Relaxed structures from a DFT study of a Si vacancy near the interface of HfSiO4 on Si(001)

They can include metastable forms and reference structures, such as a clean host or a free molecule. Learned potentials proposed many of the starting structures, and made any amorphous part.

A periodic cell (H4Hf19O88Si122, charge -2), relaxed in HSE06:
233
Lattice="10.8885 0 0 0 10.8885 0 -1.2979 0.0441 32.6726" pbc="T T T"
O 1.172 3.979 0.119
O 3.539 6.859 0.085
O 9.22 1.471 0.177
Si 0.218 5.261 0.517
Si 4.77 5.826 0.498
Si 5.575 10.29 0.512
Si 10.299 0.376 0.748
Si 8.072 2.531 0.668
Si 7.371 8.706 0.713
Si 2.259 2.962 0.839
Si 2.513 7.967 0.776
Si 6.433 1.294 1.81
Si 9.279 4.229 1.764
Si 6.38 6.935 1.879
Si 3.796 9.571 1.914
Si 3.792 4.256 2.015
Si 9.106 9.634 1.984
Si 1.017 1.442 2.073
Si 1.057 6.778 2.112
Si 7.842 5.537 3.131
Si 5.157 2.752 3.195
Si 2.428 0.039 3.292
Si 10.545 2.884 3.303
Si 10.503 8.218 3.27
Si 7.738 0.074 3.387
Si 5.059 8.215 3.384
Si 2.471 5.566 3.511
Si 3.8 1.435 4.613
Si 9.176 1.478 4.621
Si 6.52 4.155 4.551
Si 9.128 6.866 4.614
Si 1.038 9.542 4.615
Si 1.04 4.149 4.704
Si 6.339 9.622 4.793
Si 3.742 7.006 4.887
Si 10.588 0.082 5.909
Si 2.407 2.738 5.976
Si 7.85 2.811 5.978
Si 5.174 5.511 5.996
Si 10.539 5.519 5.978
Si 7.794 8.219 6.016
Si 4.89 0.061 6.2
Si 2.385 8.465 6.239
Si 1.283 1.147 7.292
Si 6.5 1.402 7.289
Si 3.822 4.089 7.306
Si 9.274 4.085 7.348
Si 1.045 6.856 7.309
Si 9.263 9.562 7.285
Si 6.443 6.898 7.427
Si 3.066 10.266 7.98
Si -0.16 2.621 8.617
Si 2.458 5.479 8.624
Si 7.879 10.898 8.625
Si 5.185 2.734 8.679
Si 7.89 5.466 8.711
Si -0.274 8.198 8.677
Si 4.968 8.372 8.701
Si 3.848 1.152 9.78
Si 1.318 9.509 9.808
Si 9.295 1.315 9.974
Si 1.168 4.04 9.965
Si 6.556 4.059 10.047
Si 3.829 6.794 10.031
Si 9.293 6.813 10.027
Si 6.572 9.497 10.018
Si 2.585 2.62 11.213
Si -0.153 10.808 11.209
Si 5.235 0.019 11.319
Si -0.192 5.426 11.315
Si 7.92 2.65 11.368
Si 5.189 5.425 11.378
Si 2.445 8.127 11.371
Si 7.941 8.15 11.392
Si 1.164 1.327 12.534
Si 9.298 4.076 12.613
Si 3.88 9.521 12.643
Si 3.875 4.011 12.721
Si 6.538 6.797 12.73
Si 9.347 9.521 12.697
Si 6.546 1.307 12.792
Si 1.123 6.753 12.769
Si -0.169 2.703 13.85
Si 2.497 10.893 13.932
Si 7.906 5.366 13.994
Si 2.53 5.397 14.114
Si -0.262 8.126 14.105
Si 5.208 8.22 14.088
Si 7.932 10.812 14.127
Si 5.211 2.695 14.183
Si 9.379 1.404 15.232
Si 1.107 3.988 15.349
Si 1.215 9.526 15.335
Si 9.14 6.79 15.385
Si 3.717 1.335 15.453
Si 6.655 4.034 15.516
Si 3.907 6.819 15.477
Si 6.577 9.459 15.627
Si -0.063 0.154 16.543
Si -0.448 5.255 16.516
Si 8.411 2.925 16.726
Si 5.68 5.839 16.651
Si 2.057 2.404 16.826
Si 7.37 7.51 16.839
Si 2.79 8.481 16.759
Si 4.943 10.751 16.782
O 9.419 4.153 17.185
O 0.957 1.227 17.337
O 3.894 9.597 17.508
O 0.351 6.115 17.65
H 10.055 10.299 17.571
H 5.296 5.488 18.042
O 5.378 0.784 18.086
O 8.251 2.03 18.062
O 2.118 8.17 18.235
O 2.393 2.951 18.322
O 7.667 7.506 18.468
Hf 0.612 7.138 19.247
O 3.176 0.625 19.595
Si 4.805 0.981 19.575
O 9.946 8.534 19.747
O -0.308 0.433 19.805
Hf 3.221 9.39 19.799
Hf 8.851 1.713 19.912
Hf 1.537 2.075 19.915
O 9.831 5.869 19.991
O -0.098 3.24 20.128
O 4.169 7.716 20.078
O 5.102 2.429 20.209
O 7.522 0.384 20.285
O 4.345 5.035 20.259
O 1.96 6.245 20.301
Hf 8.262 7.277 20.328
O 1.303 9.221 20.273
O 8.349 3.624 20.428
O 5.22 10.525 20.45
Si -0.199 9.825 20.465
Si 9.738 4.373 20.698
Si 3.524 6.362 20.725
O 2.714 3.141 21.049
Si 4.249 3.596 20.99
O 7.605 8.974 21.244
Si 6.637 10.355 21.415
O 7.065 6.216 21.65
O 1.389 0.934 21.858
O 3.184 9.754 22.033
O -0.59 9.879 22.027
O 9.344 1.637 22.086
O 9.977 4.722 22.274
O 3.619 6.585 22.304
O 9.298 7.348 22.332
O 4.901 3.856 22.49
O 6.926 0.559 22.634
O 5.755 9.239 22.591
Si 2.663 0.28 22.685
O 3.808 1.352 22.934
Si 8.031 1.66 23.098
Si 9.665 6.022 23.198
Hf 7.353 7.993 23.168
Hf -0.182 0.374 23.278
O 7.359 3.104 23.343
Hf 6.559 5.028 23.314
Hf 4.132 8.207 23.309
O 5.746 6.959 23.872
O 8.261 5.876 24.036
O 2.091 7.987 24.029
O 1.838 10.879 24.068
Hf 4.538 2.69 24.204
O 0.047 6.181 24.159
O 8.909 0.986 24.331
O 7.869 9.116 24.645
Si 1.331 6.824 24.878
O -0.245 10.028 24.939
O 5.647 1.319 25.022
O 5.617 4.373 25.163
O 2.416 5.668 25.233
O 3.972 9.216 25.164
O 2.982 3.13 25.338
Hf 1.732 9.443 25.718
Hf 8.855 10.318 25.788
Si 2.506 4.397 26.23
O 0.93 7.693 26.179
Si 5.892 1.102 26.58
Si 4.494 9.282 26.703
O 7.426 0.675 26.909
O 9.807 1.183 26.967
O 1.057 4.282 26.963
O 5.614 8.177 27.08
O 5.031 10.746 27.09
Hf 5.686 4.427 27.229
O 1.19 10.689 27.166
O 5.615 2.498 27.307
O 8.968 9.18 27.409
O 3.578 4.619 27.453
O 3.117 9.122 27.511
Si 0.191 0.789 27.83
O 7.603 4.727 27.752
O 1.091 2.029 28.439
Si 5.771 7.663 28.636
Hf 8.391 1.101 28.678
O 5.159 6.157 28.666
Hf 0.574 4.118 28.81
O 9.544 3.215 28.89
Si 8.463 8.898 28.91
Si 8.623 4.601 29.002
O 7.358 7.699 28.993
O 3.464 0.852 29.123
O -0.948 5.608 29.088
O -0.604 0.289 29.183
O 7.825 10.275 29.459
Si 2.248 1.715 29.642
O 5.233 3.827 29.562
O 4.88 8.579 29.596
O 1.594 5.737 29.668
Hf 3.332 9.795 29.74
O 7.151 2.087 29.769
Hf 3.658 5.059 29.764
O -1.111 8.513 29.841
O 2.374 3.332 29.916
O 1.587 8.837 29.961
O 7.701 4.55 30.339
Si 6.529 3.398 30.446
Hf 0.154 7.041 30.468
O 1.494 0.741 30.694
Hf 0.143 10.136 30.805
O 3.923 5.415 31.641
O 3.809 10.278 31.613
O -0.968 6.123 31.765
O 6.092 3.186 31.969
H 6.497 8.329 32.02
O 0.374 8.459 32.087
O -1.134 10.781 32.085
H 1.73 2.357 32.425

A periodic cell (H4Hf19O88Si122, charge -2), relaxed in HSE06:
233
Lattice="10.8885 0 0 0 10.8885 0 -1.2979 0.0441 32.6726" pbc="T T T"
O 1.253 3.89 0.103
O 3.618 6.78 0.093
O 9.293 1.38 0.166
Si 0.293 5.16 0.528
Si 4.843 5.736 0.487
Si 5.669 10.22 0.517
Si 10.392 0.306 0.746
Si 8.161 2.449 0.68
Si 7.461 8.623 0.686
Si 2.317 2.837 0.807
Si 2.577 7.872 0.78
Si 6.562 1.197 1.848
Si 9.381 4.115 1.812
Si 6.485 6.829 1.829
Si 3.862 9.499 1.885
Si 9.232 9.525 1.935
Si 3.883 4.107 1.957
Si 1.077 1.371 2.104
Si 1.152 6.644 2.137
Si 7.926 5.445 3.128
Si 5.245 2.653 3.194
Si 5.151 8.114 3.3
Si 10.594 8.116 3.261
Si 2.501 10.846 3.289
Si 10.632 2.784 3.391
Si 7.962 10.882 3.378
Si 2.534 5.319 3.491
Si 6.624 4.043 4.546
Si 3.848 1.374 4.612
Si 9.233 6.756 4.611
Si 1.089 9.481 4.606
Si 6.541 9.492 4.635
Si 3.856 6.787 4.721
Si 9.375 1.34 4.771
Si 1.153 3.94 4.856
Si 7.947 2.726 6.004
Si 5.254 5.407 5.958
Si 10.619 5.418 6.01
Si 7.892 8.139 5.978
Si 2.46 8.18 5.986
Si 5.17 10.875 5.951
Si -0.019 0.012 6.152
Si 2.48 2.462 6.218
Si 6.505 1.394 7.307
Si 3.83 4.082 7.281
Si 1.053 6.85 7.326
Si 9.271 9.555 7.259
Si 3.577 9.783 7.299
Si 9.337 4.016 7.408
Si 6.502 6.834 7.353
Si 1.802 0.691 7.988
Si 7.892 0.032 8.621
Si 2.432 5.462 8.621
Si 5.031 8.306 8.619
Si -0.088 2.548 8.701
Si 5.152 2.765 8.675
Si 7.902 5.452 8.706
Si -0.305 8.232 8.668
Si 3.575 1.431 9.783
Si 1.041 9.789 9.801
Si 9.192 1.426 10.012
Si 1.057 4.142 10.01
Si 6.476 4.137 10.042
Si 3.715 6.894 9.984
Si 9.214 6.894 10.018
Si 6.468 9.611 9.976
Si 5.027 0.132 11.211
Si -0.362 0.028 11.319
Si 2.478 2.828 11.327
Si -0.295 5.543 11.333
Si 5.09 5.54 11.35
Si 2.333 8.332 11.255
Si 7.802 2.748 11.386
Si 7.823 8.245 11.364
Si 1.063 1.423 12.56
Si 9.213 4.16 12.621
Si 3.777 9.621 12.611
Si 6.376 1.398 12.738
Si 1.031 6.921 12.713
Si 6.453 6.878 12.713
Si 9.176 9.607 12.744
Si 3.788 4.18 12.772
Si 2.402 0.089 13.933
Si -0.264 2.795 13.874
Si 7.814 5.445 13.994
Si 7.761 0.028 14.118
Si 2.42 5.563 14.106
Si -0.372 8.227 14.103
Si 5.117 8.314 14.051
Si 5.105 2.801 14.183
Si 9.248 1.49 15.216
Si 1.026 4.102 15.341
Si 1.109 9.618 15.337
Si 3.62 1.427 15.449
Si 9.05 6.869 15.38
Si 6.566 4.115 15.526
Si 3.82 6.937 15.463
Si 6.465 9.54 15.622
Si -0.181 0.248 16.523
Si -0.539 5.338 16.513
Si 5.582 5.934 16.636
Si 8.324 3.004 16.743
Si 1.962 2.494 16.819
Si 7.286 7.59 16.835
Si 2.699 8.576 16.751
Si 4.849 10.838 16.774
O 9.336 4.234 17.189
O 0.831 1.339 17.294
O 3.795 9.694 17.506
O 0.268 6.2 17.639
H 9.952 10.4 17.568
H 5.183 5.591 18.025
O 5.32 0.846 18.081
O 8.197 2.106 18.081
O 2.059 8.227 18.231
O 2.325 2.992 18.326
O 7.606 7.569 18.463
Hf 0.574 7.184 19.25
O 3.138 0.672 19.614
Si 4.769 1.024 19.58
O 9.912 8.58 19.744
O -0.326 0.476 19.814
Hf 3.182 9.433 19.796
Hf 8.825 1.758 19.918
Hf 1.508 2.125 19.939
O 9.793 5.907 19.99
O 4.132 7.755 20.048
O -0.137 3.279 20.132
O 5.075 2.468 20.217
O 4.326 5.069 20.247
O 7.502 0.419 20.284
O 1.935 6.271 20.274
Hf 8.228 7.317 20.312
O 1.27 9.253 20.289
O 5.197 10.564 20.442
O 8.313 3.662 20.452
Si -0.23 9.866 20.47
Si 9.703 4.414 20.703
Si 3.497 6.397 20.698
Si 4.23 3.64 20.995
O 2.692 3.191 21.064
O 7.586 9.008 21.239
Si 6.615 10.386 21.408
O 7.052 6.251 21.642
O 1.377 0.971 21.881
O 3.165 9.781 22.029
O -0.616 9.916 22.033
O 9.326 1.668 22.099
O 9.961 4.76 22.274
O 3.598 6.617 22.276
O 9.282 7.384 22.332
O 4.892 3.894 22.49
O 6.914 0.574 22.636
O 5.735 9.263 22.582
Si 2.656 0.307 22.693
O 3.815 1.369 22.933
Si 8.016 1.672 23.111
Si 9.653 6.06 23.198
Hf 7.339 8.023 23.162
Hf -0.189 0.397 23.292
Hf 6.55 5.058 23.308
Hf 4.117 8.224 23.296
O 7.318 3.106 23.359
O 5.729 6.975 23.857
O 8.247 5.905 24.033
O 2.087 7.983 24.029
O 1.842 10.891 24.078
Hf 4.59 2.688 24.197
O 0.034 6.202 24.163
O 8.899 0.994 24.342
O 7.857 9.127 24.653
Si 1.33 6.819 24.882
O -0.24 10.033 24.938
O 5.682 1.306 25.023
O 5.64 4.39 25.167
O 2.406 5.654 25.233
O 3.975 9.202 25.165
O 3.03 3.127 25.327
Hf 1.75 9.433 25.718
Hf 8.865 10.313 25.796
Si 2.534 4.382 26.226
O 0.942 7.689 26.186
Si 5.915 1.086 26.584
Si 4.515 9.256 26.701
O 7.448 0.665 26.932
O -1.057 1.15 26.985
O 1.093 4.238 26.969
O 5.632 8.143 27.07
O 5.068 10.715 27.073
Hf 5.722 4.411 27.224
O 1.206 10.643 27.185
O 5.623 2.483 27.301
O 3.608 4.607 27.447
O 8.998 9.168 27.413
O 3.145 9.102 27.518
Si 0.213 0.748 27.847
O 7.643 4.679 27.752
O 1.133 1.982 28.436
Si 5.804 7.631 28.626
Hf 8.42 1.058 28.702
O 5.205 6.119 28.661
Hf 0.61 4.064 28.816
O 9.579 3.164 28.905
Si 8.502 8.859 28.913
Si 8.658 4.552 29.005
O 7.394 7.663 28.976
O 3.551 0.822 29.089
O -0.913 5.558 29.089
O -0.569 0.252 29.206
O 7.866 10.226 29.484
Si 2.32 1.661 29.607
O 5.271 3.784 29.583
O 4.917 8.547 29.588
O 1.623 5.675 29.681
O 7.179 2.045 29.784
Hf 3.697 5.011 29.752
O -1.066 8.457 29.836
Hf 3.378 9.773 29.754
O 2.422 3.275 29.908
O 1.655 8.76 29.983
O 7.737 4.51 30.343
Si 6.568 3.359 30.466
Hf 0.182 6.964 30.479
O 1.601 0.623 30.628
Hf 0.209 10.053 30.787
O 3.981 5.344 31.625
O 3.911 10.254 31.615
O -0.927 6.03 31.776
O 6.17 3.14 32
H 6.582 8.285 31.981
O 0.415 8.364 32.099
O -1.004 10.751 32.091
H 1.716 2.181 32.377

A periodic cell (H4Hf19O88Si122, charge -3, net moment 1 μB), relaxed in HSE06:
233
Lattice="10.8885 0 0 0 10.8885 0 -1.2979 0.0441 32.6726" pbc="T T T"
O 1.198 3.949 0.099
O 3.566 6.818 0.069
O 9.246 1.435 0.157
Si 0.242 5.226 0.515
Si 4.801 5.785 0.483
Si 5.619 10.257 0.505
Si 10.342 0.356 0.734
Si 8.105 2.499 0.666
Si 7.415 8.667 0.687
Si 2.269 2.902 0.803
Si 2.546 7.928 0.77
Si 6.475 1.253 1.804
Si 9.316 4.186 1.776
Si 6.429 6.885 1.843
Si 3.834 9.535 1.899
Si 9.179 9.585 1.933
Si 3.833 4.17 1.957
Si 1.034 1.419 2.088
Si 1.094 6.736 2.105
Si 7.876 5.499 3.133
Si 5.186 2.7 3.193
Si 2.459 0.005 3.281
Si 7.841 0.04 3.331
Si 10.572 2.855 3.34
Si 5.112 8.159 3.342
Si 10.551 8.187 3.269
Si 2.5 5.452 3.449
Si 6.557 4.1 4.548
Si 3.807 1.402 4.62
Si 9.181 6.827 4.611
Si 1.069 9.531 4.62
Si 9.221 1.428 4.653
Si 1.085 4.099 4.742
Si 6.477 9.556 4.684
Si 3.8 6.864 4.776
Si 5.08 0.011 6.038
Si -0.231 0.08 5.976
Si 2.407 2.661 6.05
Si 7.871 2.773 6
Si 5.2 5.438 5.992
Si 10.582 5.503 6.004
Si 7.862 8.191 6.012
Si 2.445 8.285 6.08
Si 6.484 1.406 7.334
Si 3.823 4.059 7.332
Si 9.29 9.56 7.309
Si 9.277 4.088 7.372
Si 6.494 6.844 7.388
Si 1.048 6.88 7.354
Si 1.313 1.1 7.466
Si 3.533 9.847 7.526
Si 7.887 0.023 8.637
Si -0.175 2.635 8.648
Si 2.445 5.472 8.636
Si 7.896 5.465 8.738
Si -0.211 8.291 8.748
Si 5.049 8.297 8.67
Si 5.098 2.675 8.752
Si 3.613 1.149 9.809
Si 1.315 9.76 9.843
Si 9.258 1.354 10.015
Si 1.134 4.076 10.006
Si 6.495 4.072 10.034
Si 3.758 6.851 10.035
Si 9.286 6.878 10.013
Si 6.522 9.569 10.027
Si 5.136 0.099 11.303
Si 2.568 2.698 11.282
Si -0.231 5.487 11.33
Si -0.238 10.833 11.286
Si 7.862 2.693 11.383
Si 5.139 5.473 11.37
Si 2.366 8.233 11.351
Si 7.899 8.199 11.387
Si 1.115 1.378 12.558
Si 9.262 4.116 12.618
Si 3.844 9.56 12.646
Si 6.502 6.835 12.721
Si 9.262 9.578 12.746
Si 6.486 1.337 12.797
Si 3.82 4.095 12.763
Si 1.097 6.821 12.773
Si 2.456 0.044 13.938
Si -0.211 2.747 13.874
Si 7.866 5.404 13.995
Si 2.481 5.469 14.146
Si -0.31 8.177 14.114
Si 5.173 8.26 14.088
Si 5.165 2.747 14.186
Si 7.864 10.862 14.17
Si 9.339 1.448 15.258
Si 1.069 4.033 15.368
Si 9.101 6.827 15.389
Si 1.17 9.577 15.352
Si 3.676 1.377 15.459
Si 6.615 4.073 15.523
Si 3.874 6.87 15.49
Si 6.526 9.495 15.65
Si -0.495 5.288 16.524
Si -0.093 0.208 16.574
Si 8.368 2.969 16.742
Si 5.641 5.879 16.66
Si 2.029 2.449 16.838
Si 7.333 7.544 16.843
Si 2.753 8.521 16.758
Si 4.899 10.791 16.79
O 9.372 4.198 17.215
O 0.927 1.277 17.395
O 3.841 9.647 17.539
H 10.025 10.349 17.6
O 0.306 6.151 17.66
O 5.35 0.817 18.098
O 8.214 2.075 18.086
H 5.266 5.529 18.054
O 2.099 8.185 18.245
O 2.388 2.991 18.337
O 7.64 7.528 18.48
Hf 0.593 7.16 19.25
O 3.156 0.644 19.617
Si 4.785 1 19.586
O -0.325 0.455 19.822
O 9.93 8.553 19.756
Hf 3.201 9.403 19.769
Hf 8.833 1.739 19.916
Hf 1.515 2.086 19.893
O 9.812 5.885 20.004
O -0.124 3.252 20.128
O 4.144 7.732 20.095
O 5.085 2.444 20.228
O 7.514 0.398 20.293
O 4.321 5.048 20.264
O 1.935 6.256 20.307
Hf 8.249 7.294 20.321
O 1.289 9.249 20.279
O 8.328 3.644 20.458
Si -0.214 9.845 20.472
O 5.209 10.54 20.453
Si 9.722 4.388 20.706
Si 3.497 6.373 20.729
Si 4.22 3.609 20.994
O 2.688 3.149 21.053
O 7.596 8.986 21.247
Si 6.626 10.366 21.413
O 7.054 6.231 21.652
O 1.374 0.948 21.874
O 3.172 9.764 22.04
O -0.604 9.891 22.036
O 9.332 1.653 22.103
O 9.975 4.734 22.282
O 3.597 6.583 22.31
O 9.286 7.36 22.348
O 4.882 3.872 22.494
O 6.918 0.558 22.641
O 5.744 9.246 22.588
Si 2.653 0.291 22.688
O 3.806 1.358 22.938
Si 8.016 1.663 23.107
Si 9.653 6.031 23.206
Hf 7.34 8.003 23.165
Hf -0.189 0.388 23.281
Hf 6.543 5.043 23.304
Hf 4.113 8.217 23.29
O 7.322 3.098 23.354
O 5.733 6.963 23.864
O 8.248 5.872 24.04
O 2.077 7.987 24.028
O 1.836 10.887 24.077
Hf 4.562 2.685 24.198
O 0.033 6.183 24.172
O 8.896 0.99 24.342
O 7.859 9.114 24.655
Si 1.323 6.821 24.882
O -0.247 10.03 24.938
O 5.664 1.308 25.02
O 5.621 4.38 25.167
O 2.41 5.665 25.231
O 3.973 9.209 25.152
O 3.001 3.129 25.328
Hf 1.737 9.438 25.712
Hf 8.857 10.314 25.787
Si 2.519 4.391 26.221
O 0.93 7.691 26.184
Si 5.902 1.091 26.578
Si 4.502 9.267 26.688
O 7.435 0.67 26.92
O -1.071 1.172 26.97
O 1.073 4.263 26.959
O 5.622 8.158 27.062
O 5.049 10.726 27.074
Hf 5.701 4.416 27.223
O 1.199 10.672 27.17
O 5.614 2.487 27.299
O 3.591 4.614 27.443
O 8.984 9.178 27.41
O 3.127 9.11 27.497
O 7.624 4.702 27.741
Si 0.202 0.774 27.83
O 1.113 2.011 28.425
Si 5.786 7.651 28.619
Hf 8.407 1.083 28.685
O 5.181 6.143 28.652
Hf 0.592 4.096 28.807
O 9.562 3.191 28.892
Si 8.482 8.883 28.91
Si 8.641 4.58 28.994
O 7.373 7.687 28.976
O 3.516 0.845 29.088
O -0.93 5.586 29.074
O -0.586 0.276 29.186
O 7.845 10.255 29.469
Si 2.291 1.692 29.607
O 5.253 3.812 29.556
O 4.894 8.57 29.574
Hf 3.676 5.041 29.748
O 1.609 5.709 29.663
Hf 3.35 9.791 29.738
O 7.164 2.073 29.764
O -1.091 8.489 29.836
O 2.401 3.306 29.901
O 1.62 8.799 29.954
O 7.718 4.537 30.329
Si 6.547 3.385 30.445
Hf 0.174 7.012 30.471
O 1.561 0.675 30.636
Hf 0.177 10.1 30.79
O 3.951 5.392 31.616
O 3.851 10.257 31.6
O -0.95 6.088 31.755
O 6.123 3.171 31.969
H 6.527 8.312 31.982
O 0.397 8.427 32.08
O -1.062 10.801 32.067
H 1.673 2.263 32.366

A periodic cell (H4Hf19O88Si122, charge -3, net moment 1 μB), relaxed in HSE06:
233
Lattice="10.8885 0 0 0 10.8885 0 -1.2979 0.0441 32.6726" pbc="T T T"
O 1.168 3.916 0.118
O 3.541 6.776 0.096
O 9.211 1.396 0.182
Si 0.216 5.197 0.528
Si 4.777 5.743 0.504
Si 5.588 10.224 0.521
Si 8.074 2.467 0.685
Si 7.389 8.635 0.703
Si 10.307 0.316 0.754
Si 2.235 2.863 0.817
Si 2.519 7.888 0.79
Si 6.435 1.22 1.828
Si 9.291 4.155 1.788
Si 6.406 6.851 1.854
Si 3.802 9.5 1.916
Si 3.801 4.117 1.978
Si 9.138 9.555 1.969
Si 1.003 1.379 2.103
Si 1.07 6.693 2.133
Si 7.848 5.463 3.142
Si 5.136 2.645 3.239
Si 5.082 8.121 3.35
Si 10.531 8.161 3.288
Si 2.427 10.856 3.303
Si 10.541 2.816 3.351
Si 7.78 10.891 3.367
Si 2.462 5.377 3.475
Si 6.526 4.06 4.553
Si 9.158 6.798 4.61
Si 3.751 1.339 4.689
Si 9.176 1.402 4.656
Si 1.048 9.505 4.655
Si 6.403 9.522 4.732
Si 1.052 4.019 4.791
Si 3.781 6.799 4.762
Si 10.586 0.051 5.98
Si 7.83 2.745 6.014
Si 5.18 5.392 6
Si 10.551 5.471 6
Si 7.833 8.157 6.006
Si 2.422 8.187 6.063
Si 4.998 10.838 6.138
Si 2.356 2.577 6.151
Si 9.252 9.525 7.304
Si 6.451 1.37 7.356
Si 3.789 4.035 7.352
Si 9.214 4.109 7.364
Si 1.012 6.843 7.351
Si 6.514 6.782 7.378
Si 1.065 1.126 7.592
Si 3.55 9.568 7.622
Si 7.889 0.021 8.645
Si 2.44 5.478 8.645
Si -0.289 2.73 8.674
Si 7.924 5.497 8.75
Si 5.134 8.179 8.689
Si -0.109 8.4 8.712
Si 5.094 2.679 8.76
Si 1.642 10.132 9.371
Si 3.631 1.213 9.918
Si 9.23 1.383 10.032
Si 1.116 4.105 10.014
Si 6.508 4.092 10.045
Si 9.357 6.958 9.979
Si 6.536 9.561 10.025
Si 3.777 6.831 10.056
Si -0.106 10.884 11.113
Si 2.409 8.376 11.19
Si 5.172 0.098 11.325
Si 2.558 2.768 11.327
Si -0.207 5.551 11.323
Si 7.867 2.727 11.397
Si 5.168 5.488 11.385
Si 7.951 8.235 11.375
Si 1.119 1.398 12.544
Si 9.289 4.159 12.604
Si 3.862 9.564 12.633
Si 9.366 9.644 12.648
Si 1.161 6.933 12.682
Si 6.544 6.868 12.709
Si 6.51 1.368 12.802
Si 3.852 4.137 12.783
Si 2.48 0.068 13.914
Si -0.188 2.782 13.859
Si 7.892 5.432 13.987
Si 2.5 5.548 14.105
Si -0.267 8.229 14.064
Si 5.211 8.291 14.076
Si 7.932 10.886 14.117
Si 5.182 2.767 14.196
Si 9.362 1.486 15.24
Si 1.1 4.086 15.334
Si 1.196 9.614 15.338
Si 9.138 6.874 15.351
Si 3.689 1.396 15.451
Si 6.638 4.104 15.517
Si 3.906 6.906 15.475
Si 6.575 9.532 15.62
Si -0.47 5.329 16.494
Si -0.072 0.247 16.556
Si 5.673 5.917 16.648
Si 8.393 3.003 16.728
Si 2.779 8.553 16.742
Si 2.047 2.492 16.82
Si 7.37 7.581 16.82
Si 4.932 10.816 16.773
O 9.398 4.238 17.185
O 0.935 1.329 17.381
O 3.878 9.666 17.523
O 0.324 6.186 17.641
H 10.046 10.388 17.583
H 5.303 5.574 18.046
O 5.374 0.84 18.086
O 8.244 2.115 18.078
O 2.123 8.215 18.23
O 2.406 3.025 18.323
O 7.674 7.551 18.46
Hf 0.612 7.187 19.233
O 3.171 0.664 19.598
Si 4.801 1.02 19.572
O 9.945 8.573 19.748
O -0.312 0.475 19.812
Hf 3.221 9.422 19.755
Hf 8.847 1.761 19.909
Hf 1.529 2.105 19.869
O 9.83 5.906 19.991
O -0.112 3.269 20.116
O 4.161 7.75 20.086
O 5.098 2.461 20.221
O 7.525 0.419 20.283
O 4.334 5.064 20.258
O 1.951 6.277 20.289
Hf 8.266 7.311 20.305
O 1.306 9.271 20.264
O 5.219 10.557 20.44
O 8.342 3.665 20.454
Si -0.198 9.865 20.462
Si 9.739 4.409 20.694
Si 3.511 6.392 20.717
O 2.698 3.162 21.039
Si 4.229 3.624 20.986
O 7.605 9.002 21.233
Si 6.637 10.382 21.399
O 7.065 6.246 21.644
O 1.381 0.964 21.868
O 3.181 9.778 22.035
O -0.591 9.907 22.026
O 9.338 1.668 22.102
O 9.993 4.752 22.27
O 3.604 6.603 22.299
O 9.294 7.375 22.341
O 4.886 3.886 22.489
O 6.925 0.567 22.633
O 5.751 9.257 22.577
Si 2.658 0.305 22.682
O 3.811 1.372 22.934
Si 8.021 1.673 23.105
Hf 7.345 8.015 23.149
Si 9.662 6.043 23.196
Hf -0.182 0.401 23.275
Hf 6.549 5.058 23.294
Hf 4.119 8.232 23.285
O 7.318 3.103 23.354
O 5.74 6.973 23.855
O 8.257 5.875 24.029
O 2.084 7.989 24.03
O 1.841 10.896 24.072
Hf 4.572 2.694 24.194
O 0.037 6.192 24.17
O 8.898 0.995 24.34
O 7.865 9.117 24.647
Si 1.326 6.826 24.883
O -0.242 10.039 24.934
O 5.661 1.308 25.019
O 5.626 4.389 25.169
O 2.403 5.665 25.245
O 3.973 9.211 25.157
O 3.009 3.133 25.325
Hf 1.735 9.445 25.707
Hf 8.859 10.315 25.784
Si 2.515 4.385 26.227
O 0.928 7.7 26.182
Si 5.897 1.089 26.578
Si 4.497 9.265 26.696
O 7.43 0.666 26.919
O 9.812 1.16 26.982
O 1.069 4.244 26.966
O 5.612 8.151 27.072
O 5.044 10.725 27.079
Hf 5.695 4.413 27.223
O 1.19 10.658 27.181
O 5.609 2.485 27.3
O 8.975 9.173 27.41
O 3.584 4.603 27.453
O 3.123 9.107 27.507
Si 0.191 0.754 27.846
O 7.614 4.69 27.756
O 1.1 1.992 28.443
Si 5.774 7.638 28.627
Hf 8.395 1.066 28.691
O 5.172 6.128 28.663
Hf 0.582 4.078 28.813
O 9.551 3.174 28.903
Si 8.472 8.869 28.908
Si 8.628 4.56 29.009
O 7.364 7.672 28.977
O 3.499 0.824 29.112
O -0.943 5.567 29.089
O -0.6 0.255 29.199
O 7.831 10.238 29.471
Si 2.272 1.673 29.629
O 5.24 3.794 29.574
O 4.883 8.553 29.587
O 1.595 5.691 29.674
Hf 3.333 9.767 29.747
O 7.151 2.052 29.773
Hf 3.666 5.02 29.761
O -1.105 8.47 29.841
O 2.386 3.288 29.916
O 1.599 8.779 29.968
O 7.705 4.512 30.346
Si 6.533 3.361 30.46
Hf 0.154 6.987 30.482
O 1.536 0.657 30.656
Hf 0.156 10.077 30.808
O 3.928 5.359 31.635
O 3.825 10.227 31.616
O -0.967 6.06 31.77
O 6.105 3.139 31.983
H 6.514 8.29 31.999
O 0.38 8.394 32.097
O -1.099 10.753 32.088
H 1.636 2.224 32.378
